{"compound": "PtO(acac)* on Pt(111)", "system": "acac: acetylacetonate", "method": "rev-vdW-DF2", "shortest adsorbate-surface Pt-Pt bond length [Å]": 2.60, "shortest C–Pt bond length between adsorbate and surface [Å]": 2.19, "shortest O–Pt bond length between adsorbate and surface [Å]": 1.96, "longest C-C bond length in the adsorbate [Å]": 1.50, "d_max(Pt-O) within the adsorbate [Å]": 2.21, "d_max(C-O) within the adsorbate [Å]": 1.27}